Calculated properties

rev-vdW-DF2//r2SCAN+rVV10 gives tetrakis(dimethylamido)hafnium adsorbed on a full inhibitor layer of aniline (bound by aniline → C6H6N* + ½ H2; 3.7 per nm²), less one molecule per cell, on Cu(110) (clean surface) (in-plane cell area 1.08 nm²) (remark: not checked against measurements) a molecular adsorption energy (negative if bound) of -1.12 eV.
rev-vdW-DF2//r2SCAN+rVV10 gives RuO4 adsorbed on NH2- and H-passivated Si(100)-(2×1) with one of each on every dimer and the NH2 groups lined up on a single side of the row (in-plane cell area 1.18 nm²) (remark: not checked against measurements; a lower, reacted state exists; an electron probably moves on adsorption) a molecular adsorption energy (negative if bound) of -0.67 eV.
r2SCAN+rVV10 predicts that tricarbonyl(trimethylenemethane)ruthenium adsorbed on (101) face of α-cristobalite (SiO2) bearing 4.9 NH2 groups per square nanometer (in-plane cell area 1.63 nm²) (remark: not checked against measurements; the slab has a lower form; the surface is metastable, as it has a lower form) has a molecular adsorption energy (negative if bound) of -0.57 eV.
rev-vdW-DF2//r2SCAN+rVV10 gives RuO4 adsorbed on a full inhibitor layer of octylphosphonic acid (bound by OctPO3H2 → PC8H18O3* + ½ H2; 5.7 per nm²), less one molecule per cell, on bare Ru(0001) (1.57 nm² cell) (remark: not checked against measurements; the adsorbed precursor is ionized, so this holds only at about one per cell; the reference layer relaxed to a lower form) a molecular adsorption energy (negative if bound) of -1.13 eV.
r2SCAN+rVV10 gives bis(diethylamino)silane adsorbed on a full inhibitor layer of butanethiol (bound by BuSH → C4H9S* + ½ H2; 6.1 per nm²), less one molecule per cell, on W(110) (clean surface) (in-plane cell area 1.48 nm²) (remark: not checked against measurements; the reference layer relaxed to a lower form) a molecular adsorption energy (negative if bound) of -0.60 eV.
optB88-vdW//r2SCAN+rVV10 gives tricarbonyl(trimethylenemethane)ruthenium adsorbed on a full inhibitor layer of pyridine (bound by pyridine → C5H4N* + ½ H2; 4.2 per nm²) on bare Pt(111) (1.67 nm² cell) (remark: not checked against measurements) a molecular adsorption energy (negative if bound) of -0.63 eV.
optB88-vdW//r2SCAN+rVV10 predicts that Mo(CO)6 adsorbed on a full inhibitor layer of ethanethiol (bound by EtSH → C2H5S* + ½ H2; 5.0 per nm²), less one molecule per cell, on clean (100)-oriented TiN surface (in-plane cell area 1.78 nm²) (remark: not checked against measurements) has a molecular adsorption energy (negative if bound) of -0.76 eV.
r2SCAN+rVV10 gives pentakis(dimethylamido)tantalum adsorbed on a full inhibitor layer of acetic acid (bound by AcOH → C2H3O2* + ½ H2; 5.2 per nm²) on bare cubic TaN(100), distorted (1.54 nm² cell) (remark: not checked against measurements; its electronic state is in doubt; the ideal slab's distortion is peculiar to this cell) a molecular adsorption energy (negative if bound) of -0.60 eV.
HSE06-D3(BJ)//r2SCAN+rVV10 predicts that tetrakis(tert-butoxo)hafnium adsorbed on amorphous Si3N4 with 4.3 F and 4.3 NH per nm² (1.16 nm² cell) (remark: not checked against measurements; crowded by its periodic images; one patch of a glass that a learned potential made; the slab has a lower form) has a molecular adsorption energy (negative if bound) of -1.38 eV.
HSE06-D3(BJ)//r2SCAN+rVV10 gives Si3H8 adsorbed on bare (100)-oriented Si0.5Ge0.5 surface reconstructed into a p(2×2) pattern of tilted dimers (in-plane cell area 1.22 nm²) (remark: not checked against measurements; one random arrangement of the alloy) a molecular adsorption energy (negative if bound) of -1.02 eV.
r2SCAN+rVV10 predicts that tricarbonyl(2,3-dimethylbutadiene)ruthenium adsorbed on wurtzite-phase ZnO(0001) hydroxylated to a coverage of 5.6 bridge-bonded OH per nm² (in-plane cell area 1.08 nm²) (remark: not checked against measurements; a lower, reacted state exists; the polar slab has an unscreened field) has a molecular adsorption energy (negative if bound) of -0.85 eV.
HSE06-D3(BJ)//r2SCAN+rVV10 predicts that tetrakis(dimethylamido)hafnium adsorbed on a full inhibitor layer of 3-hexyne (bound by hexyne + H* → C6H11*; 2.7 per nm²), less one molecule per cell, on amorphous WO3 with 4.1 OH per nm² (a model of tungsten's native oxide) (1.46 nm² cell) (remark: not checked against measurements; one patch of a glass that a learned potential made) has a molecular adsorption energy (negative if bound) of -1.06 eV.
r2SCAN+rVV10 predicts that MoO2Cl2 adsorbed on aminated m-HfO2(001) with 3.8 bridging NH2/nm² and 3.8 bridging OH/nm² (in-plane cell area 1.06 nm²) (remark: not checked against measurements; the slab has a lower form) has a molecular adsorption energy (negative if bound) of -1.92 eV.
rev-vdW-DF2//r2SCAN+rVV10 gives HfCl4 adsorbed on a full inhibitor layer of 3-hexyne (bound by hexyne + H* → C6H11*; 2.8 per nm²) on Cu2O(100) with a bridging OH density of 5.6 nm⁻², as a model of the native oxide on Cu (in-plane cell area 1.43 nm²) (remark: not checked against measurements; includes a rearrangement of the surface; it binds more strongly between the inhibitors) a molecular adsorption energy (negative if bound) of -0.83 eV.
RPBE//r2SCAN+rVV10 gives H2 adsorbed on disordered RuO2 layer on Ru(0001), with 3.8 OH per nm² (a model of ruthenium's native oxide), carrying the product of MoCl5 → MoCl4* + Cl* (in-plane cell area 1.57 nm²) (remark: not checked against measurements; a structure isn't fully relaxed; its electronic state is in doubt; one patch of a glass that a learned potential made; the precursor's own reaction is doubtful) a molecular adsorption energy (negative if bound) of 0.03 eV.
r2SCAN+rVV10 predicts that H2 adsorbed on N-MoOCl3* on AlN(0001) (surface Al terminated by 75% NH2 and 25% NH3), formed by reaction of MoOCl4 with N-H* and elimination of HCl (in-plane cell area 1.00 nm²) (remark: not checked against measurements; the polar slab has an unscreened field; the precursor's own reaction is doubtful) has a molecular adsorption energy (negative if bound) of -0.11 eV.
r2SCAN+rVV10 gives H2 adsorbed on amorphous MoO3 with 4.1 OH per nm² (a model of molybdenum's native oxide), carrying the product of O-H* + Ru(EtCp)(NC4H4) → O-Ru(EtCp)* + pyrrole (1.46 nm² cell) (remark: not checked against measurements; one patch of a glass that a learned potential made; the precursor's own reaction is doubtful) a molecular adsorption energy (negative if bound) of -0.09 eV.
r2SCAN+rVV10 gives H2 adsorbed on amorphous Al2O3 with 7.2 OH per nm², carrying the product of O-H* + RuCpEt(CO)2 → O-RuEt(CO)2* + CpH (in-plane cell area 1.11 nm²) (remark: not checked against measurements; one patch of a glass that a learned potential made; the precursor's own reaction is doubtful; the slab has a lower form) a molecular adsorption energy (negative if bound) of -0.05 eV.
HSE06-D3(BJ)//r2SCAN+rVV10 gives MoCl5 adsorbed on a full inhibitor layer of aniline (bound by aniline + OH* → C6H6N* + H2O; 3.6 per nm²), less one molecule per cell, on wz-CoO(0001) with 5.7 bridging OH nm⁻², as a model of the native oxide on cobalt (in-plane cell area 1.40 nm²) (remark: not checked against measurements; includes a rearrangement of the surface; the reference layer relaxed to a lower form) a molecular adsorption energy (negative if bound) of -2.15 eV.
r2SCAN+rVV10 predicts that HfCl4 adsorbed on a full inhibitor layer of aniline (bound by aniline → aniline*; 1.3 per nm²), less one molecule per cell, on Ir(111) (clean surface) (in-plane cell area 1.59 nm²) (remark: not checked against measurements; a better pose may have been missed) has a molecular adsorption energy (negative if bound) of -2.47 eV.